Calculated properties

Compound	Symmetry	Case	Theory	Remark	Result
wurtzite GaN	P63mc	Mg on Ga's site next to Zn on Ga's site, in its lowest form at each charge	DD-r²SCAN	the pair may not be bound; not checked against measurements	lowest diagonal component of the elastic dipole tensor in its principal axes, for charge state -2 and a Fermi level at the valence band edge (positive if it swells the crystal) 5.9 eV; middle eigenvalue of the elastic dipole tensor, charge state -2, E_F at the valence band maximum (positive for lattice expansion) 6.1 eV; highest principal component of the elastic dipole tensor, P_max (charge state -2, Fermi level at the valence band maximum, positive for expansion of the host) 10.1 eV
Si	-	pair made of a substitutional Se impurity and the O interstitial, ground-state configuration in each charge state	r²SCAN	-	lowest diagonal component of the elastic dipole tensor in its principal axes, for charge state +1 and a Fermi level at the valence band edge (positive if it swells the crystal) 5.3 eV; middle eigenvalue of the elastic dipole tensor, charge state +1, E_F at the valence band maximum (positive for lattice expansion) 6.9 eV; highest principal component of the elastic dipole tensor, P_max (charge state +1, Fermi level at the valence band maximum, positive for expansion of the host) 18.0 eV
m-O2Zr	-	pair made of Zr-site Ge and O-site N, ground-state configuration in each charge state	DD-r²SCAN	not checked against measurements	lowest diagonal component of the elastic dipole tensor in its principal axes, for charge state -1 and a Fermi level at the valence band edge (positive if it swells the crystal) -12.7 eV; middle eigenvalue of the elastic dipole tensor, charge state -1, E_F at the valence band maximum (positive for lattice expansion) 3.5 eV; highest principal component of the elastic dipole tensor, P_max (charge state -1, Fermi level at the valence band maximum, positive for expansion of the host) 8.4 eV
Ge	-	pair made of a substitutional S impurity and the F interstitial, ground-state configuration in each charge state	r²SCAN	-	lowest diagonal component of the elastic dipole tensor in its principal axes, for charge state +1 and a Fermi level at the valence band edge (positive if it swells the crystal) 4.6 eV; middle eigenvalue of the elastic dipole tensor, charge state +1, E_F at the valence band maximum (positive for lattice expansion) 4.6 eV; highest principal component of the elastic dipole tensor, P_max (charge state +1, Fermi level at the valence band maximum, positive for expansion of the host) 8.5 eV
4H-SiC	P63mc	Cl on C's site next to P on Si's site, in its lowest form at each charge	HSE06	not checked against measurements	lowest diagonal component of the elastic dipole tensor in its principal axes, for charge state +2 and a Fermi level at the valence band edge (positive if it swells the crystal) 7.0 eV; middle eigenvalue of the elastic dipole tensor, charge state +2, E_F at the valence band maximum (positive for lattice expansion) 15.3 eV; highest principal component of the elastic dipole tensor, P_max (charge state +2, Fermi level at the valence band maximum, positive for expansion of the host) 22.8 eV
rhombohedral AlLaO3	-	pair made of O-site N and the H interstitial, ground-state configuration in each charge state	r²SCAN	rough, as the host's stress is far from linear; the pair may not be bound; not checked against measurements	lowest diagonal component of the elastic dipole tensor in its principal axes, for charge state -2 and a Fermi level at the valence band edge (positive if it swells the crystal) 3.6 eV; middle eigenvalue of the elastic dipole tensor, charge state -2, E_F at the valence band maximum (positive for lattice expansion) 14.2 eV; highest principal component of the elastic dipole tensor, P_max (charge state -2, Fermi level at the valence band maximum, positive for expansion of the host) 18.6 eV
cubic BN	-	pair made of N-site S and the H interstitial, ground-state configuration in each charge state	r²SCAN	not checked against measurements	algebraically smallest eigenvalue of P_ij, the elastic dipole tensor, in the 0 charge state (positive if the crystal expands) 31.9 eV; intermediate principal elastic dipole component, charge 0 (sign convention: positive = expansive) 31.9 eV; largest principal value of the elastic dipole tensor in charge state 0 (positive for lattice expansion) 32.2 eV
HfSiO4	I41/amd	interstitial Fe, in the lowest form on its migration path	HSE06	the supercell may bias an open shell's anisotropy; not checked against measurements	algebraically smallest eigenvalue of P_ij, the elastic dipole tensor, in the 0 charge state (positive if the crystal expands) 8.8 eV; intermediate principal elastic dipole component, charge 0 (sign convention: positive = expansive) 10.6 eV; largest principal value of the elastic dipole tensor in charge state 0 (positive for lattice expansion) 13.0 eV
monoclinic HfO2	P2_1/c, #14	pair made of Hf-site Ca and Hf-site Ta, ground-state configuration in each charge state	HSE06	not checked against measurements	lowest diagonal component of the elastic dipole tensor in its principal axes, for charge state -1 and a Fermi level at the valence band edge (positive if it swells the crystal) 1.8 eV; middle eigenvalue of the elastic dipole tensor, charge state -1, E_F at the valence band maximum (positive for lattice expansion) 4.3 eV; highest principal component of the elastic dipole tensor, P_max (charge state -1, Fermi level at the valence band maximum, positive for expansion of the host) 9.4 eV
rutile SnO2	P42/mnm	Nb on Sn's site next to Zn on Sn's site, in its lowest form at each charge	DD-r²SCAN	the supercell may bias an open shell's anisotropy; not checked against measurements	algebraically smallest eigenvalue of P_ij, the elastic dipole tensor, in the 0 charge state (positive if the crystal expands) -5.7 eV; intermediate principal elastic dipole component, charge 0 (sign convention: positive = expansive) -2.7 eV; largest principal value of the elastic dipole tensor in charge state 0 (positive for lattice expansion) 8.7 eV
CuAu-I ordered As2GaIn	-	Pd interstitial, chemically ordered alloy, most stable configuration on the diffusion path	r²SCAN	a rival form or path lies close; not checked against measurements	algebraically smallest eigenvalue of P_ij, the elastic dipole tensor, in the 0 charge state (positive if the crystal expands) 1.9 eV; intermediate principal elastic dipole component, charge 0 (sign convention: positive = expansive) 2.8 eV; largest principal value of the elastic dipole tensor in charge state 0 (positive for lattice expansion) 4.9 eV
AlN	-	pair made of Al-site Mg and Al-site Zn, ground-state configuration in each charge state	r²SCAN	the spin is unsure; not checked against measurements	lowest diagonal component of the elastic dipole tensor in its principal axes, for charge state +1 and a Fermi level at the valence band edge (positive if it swells the crystal) 9.1 eV; middle eigenvalue of the elastic dipole tensor, charge state +1, E_F at the valence band maximum (positive for lattice expansion) 10.7 eV; highest principal component of the elastic dipole tensor, P_max (charge state +1, Fermi level at the valence band maximum, positive for expansion of the host) 12.7 eV
HfO4Zr	Pc, #7	pair made of Zr-site Al and Hf-site Ta, chemically ordered alloy, most stable configuration at every charge state	DD-r²SCAN	the supercell may bias an open shell's anisotropy; not checked against measurements	lowest diagonal component of the elastic dipole tensor in its principal axes, for charge state -1 and a Fermi level at the valence band edge (positive if it swells the crystal) -13.9 eV; middle eigenvalue of the elastic dipole tensor, charge state -1, E_F at the valence band maximum (positive for lattice expansion) -7.2 eV; highest principal component of the elastic dipole tensor, P_max (charge state -1, Fermi level at the valence band maximum, positive for expansion of the host) -0.6 eV
beta-Ga2O3	-	pair made of Ga-site Li and Ga-site Zr, ground-state configuration in each charge state	r²SCAN	the supercell may bias an open shell's anisotropy; not checked against measurements	lowest diagonal component of the elastic dipole tensor in its principal axes, for charge state +1 and a Fermi level at the valence band edge (positive if it swells the crystal) 8.7 eV; middle eigenvalue of the elastic dipole tensor, charge state +1, E_F at the valence band maximum (positive for lattice expansion) 12.0 eV; highest principal component of the elastic dipole tensor, P_max (charge state +1, Fermi level at the valence band maximum, positive for expansion of the host) 12.7 eV
alpha-Al2O3	R-3c	C on O's site next to Zn on Al's site, in its lowest form at each charge	HSE06	the supercell may bias an open shell's anisotropy; not checked against measurements	lowest diagonal component of the elastic dipole tensor in its principal axes, for charge state +2 and a Fermi level at the valence band edge (positive if it swells the crystal) 6.0 eV; middle eigenvalue of the elastic dipole tensor, charge state +2, E_F at the valence band maximum (positive for lattice expansion) 21.2 eV; highest principal component of the elastic dipole tensor, P_max (charge state +2, Fermi level at the valence band maximum, positive for expansion of the host) 25.6 eV
alpha-quartz O2Si	P3_221, #154	pair made of Si-site As and Si-site C, ground-state configuration in each charge state	HSE06	not checked against measurements	lowest diagonal component of the elastic dipole tensor in its principal axes, for charge state +1 and a Fermi level at the valence band edge (positive if it swells the crystal) -8.7 eV; middle eigenvalue of the elastic dipole tensor, charge state +1, E_F at the valence band maximum (positive for lattice expansion) -6.7 eV; highest principal component of the elastic dipole tensor, P_max (charge state +1, Fermi level at the valence band maximum, positive for expansion of the host) 0.9 eV
hexagonal La2O3	P-3m1	Hf on La's site next to Si on La's site, in its lowest form at each charge	DD-r²SCAN	not checked against measurements	lowest diagonal component of the elastic dipole tensor in its principal axes, for charge state +2 and a Fermi level at the valence band edge (positive if it swells the crystal) -23.7 eV; middle eigenvalue of the elastic dipole tensor, charge state +2, E_F at the valence band maximum (positive for lattice expansion) -19.1 eV; highest principal component of the elastic dipole tensor, P_max (charge state +2, Fermi level at the valence band maximum, positive for expansion of the host) 2.6 eV
MgO	-	pair made of O-site F and Mg-site Sc, ground-state configuration in each charge state	r²SCAN	the pair may not be bound; not checked against measurements	lowest diagonal component of the elastic dipole tensor in its principal axes, for charge state +2 and a Fermi level at the valence band edge (positive if it swells the crystal) 8.9 eV; middle eigenvalue of the elastic dipole tensor, charge state +2, E_F at the valence band maximum (positive for lattice expansion) 9.0 eV; highest principal component of the elastic dipole tensor, P_max (charge state +2, Fermi level at the valence band maximum, positive for expansion of the host) 9.0 eV
OZn	-	O-site S, ground-state configuration in each charge state	r²SCAN	not checked against measurements	algebraically smallest eigenvalue of P_ij, the elastic dipole tensor, in the 0 charge state (positive if the crystal expands) 10.9 eV; intermediate principal elastic dipole component, charge 0 (sign convention: positive = expansive) 10.9 eV; largest principal value of the elastic dipole tensor in charge state 0 (positive for lattice expansion) 11.4 eV
zinc-blende GaP	F-43m	interstitial B, in the lowest form on its migration path	HSE06	a rival form or path lies close; not checked against measurements	lowest diagonal component of the elastic dipole tensor in its principal axes, for charge state -1 and a Fermi level at the valence band edge (positive if it swells the crystal) -2.4 eV; middle eigenvalue of the elastic dipole tensor, charge state -1, E_F at the valence band maximum (positive for lattice expansion) 1.2 eV; highest principal component of the elastic dipole tensor, P_max (charge state -1, Fermi level at the valence band maximum, positive for expansion of the host) 18.4 eV
rutile GeO2	P4_2/mnm, #136	pair made of O-site S and an O vacancy defect, in the energetically most favorable arrangement on its migration route	PBEsol	a rival form or path lies close; not checked against measurements	algebraically smallest eigenvalue of P_ij, the elastic dipole tensor, in the 0 charge state (positive if the crystal expands) 6.3 eV; intermediate principal elastic dipole component, charge 0 (sign convention: positive = expansive) 16.1 eV; largest principal value of the elastic dipole tensor in charge state 0 (positive for lattice expansion) 18.3 eV
SeZn	-	selenium divacancy, ground-state configuration in each charge state	r²SCAN	not checked against measurements	algebraically smallest eigenvalue of P_ij, the elastic dipole tensor, in the 0 charge state (positive if the crystal expands) -12.7 eV; intermediate principal elastic dipole component, charge 0 (sign convention: positive = expansive) -9.6 eV; largest principal value of the elastic dipole tensor in charge state 0 (positive for lattice expansion) -5.9 eV
cubic AsB	F-43m, #216	B-site Ti, ground-state configuration in each charge state	DD-r²SCAN	not checked against measurements	lowest diagonal component of the elastic dipole tensor in its principal axes, for charge state +1 and a Fermi level at the valence band edge (positive if it swells the crystal) -1.4 eV; middle eigenvalue of the elastic dipole tensor, charge state +1, E_F at the valence band maximum (positive for lattice expansion) 20.5 eV; highest principal component of the elastic dipole tensor, P_max (charge state +1, Fermi level at the valence band maximum, positive for expansion of the host) 20.5 eV
β-N4Si3	-	pair made of Si-site Hf and Si-site Mg, ground-state configuration in each charge state	DD-r²SCAN	the supercell may bias an open shell's anisotropy; not checked against measurements	lowest diagonal component of the elastic dipole tensor in its principal axes, for charge state -1 and a Fermi level at the valence band edge (positive if it swells the crystal) 17.7 eV; middle eigenvalue of the elastic dipole tensor, charge state -1, E_F at the valence band maximum (positive for lattice expansion) 39.2 eV; highest principal component of the elastic dipole tensor, P_max (charge state -1, Fermi level at the valence band maximum, positive for expansion of the host) 41.9 eV
zinc-blende SZn	-	pair made of Zn-site Al and the H interstitial, ground-state configuration in each charge state	DD-r²SCAN	the pair may not be bound; not checked against measurements	lowest diagonal component of the elastic dipole tensor in its principal axes, for charge state +2 and a Fermi level at the valence band edge (positive if it swells the crystal) 7.9 eV; middle eigenvalue of the elastic dipole tensor, charge state +2, E_F at the valence band maximum (positive for lattice expansion) 8.4 eV; highest principal component of the elastic dipole tensor, P_max (charge state +2, Fermi level at the valence band maximum, positive for expansion of the host) 11.3 eV
anatase O2Ti	I4_1/amd, #141	Pd interstitial, in the energetically most favorable arrangement on its migration route	r²SCAN	not checked against measurements	lowest diagonal component of the elastic dipole tensor in its principal axes, for charge state +2 and a Fermi level at the valence band edge (positive if it swells the crystal) 10.5 eV; middle eigenvalue of the elastic dipole tensor, charge state +2, E_F at the valence band maximum (positive for lattice expansion) 14.2 eV; highest principal component of the elastic dipole tensor, P_max (charge state +2, Fermi level at the valence band maximum, positive for expansion of the host) 14.2 eV
sinoite (N2OSi2)	-	Si-site vanadium, ground-state configuration in each charge state	r²SCAN	the supercell may bias an open shell's anisotropy; not checked against measurements	lowest diagonal component of the elastic dipole tensor in its principal axes, for charge state -1 and a Fermi level at the valence band edge (positive if it swells the crystal) 6.8 eV; middle eigenvalue of the elastic dipole tensor, charge state -1, E_F at the valence band maximum (positive for lattice expansion) 11.1 eV; highest principal component of the elastic dipole tensor, P_max (charge state -1, Fermi level at the valence band maximum, positive for expansion of the host) 15.2 eV
AsGa	-	pair made of an As-on-Ga antisite and As-site N, ground-state configuration in each charge state	HSE06	-	algebraically smallest eigenvalue of P_ij, the elastic dipole tensor, in the 0 charge state (positive if the crystal expands) -14.5 eV; intermediate principal elastic dipole component, charge 0 (sign convention: positive = expansive) -14.5 eV; largest principal value of the elastic dipole tensor in charge state 0 (positive for lattice expansion) 4.4 eV
WC-type NTa	-	pair made of Ta-site W and a Ta vacancy defect, in the energetically most favorable arrangement on its migration route	r²SCAN	a rival form or path lies close; not checked against measurements	minimum principal component of the elastic dipole tensor (positive = expansive) -22.9 eV; intermediate principal elastic dipole component (sign convention: positive = expansive) -7.5 eV; P_1 (elastic dipole principal values ordered P_1 ≥ P_2 ≥ P_3, positive for dilatation of the crystal) -6.6 eV
InP	-	In-site Pd, ground-state configuration in each charge state	HSE06	the spin is unsure	lowest diagonal component of the elastic dipole tensor in its principal axes, for charge state -1 and a Fermi level at the valence band edge (positive if it swells the crystal) -7.9 eV; middle eigenvalue of the elastic dipole tensor, charge state -1, E_F at the valence band maximum (positive for lattice expansion) -7.2 eV; highest principal component of the elastic dipole tensor, P_max (charge state -1, Fermi level at the valence band maximum, positive for expansion of the host) -1.1 eV